Calculated properties

Formula	Symmetry	Case	Theory	S (300 K, doping 1e+18 cm⁻³) [uV/K]	S (300 K, doping 1e+19 cm⁻³) [uV/K]	S (300 K, doping 1e+20 cm⁻³) [uV/K]	S (300 K, doping 1e+21 cm⁻³) [uV/K]
beta-SnF2	P212121	electrons	HSE06+SOC	-541	-344	-165	-56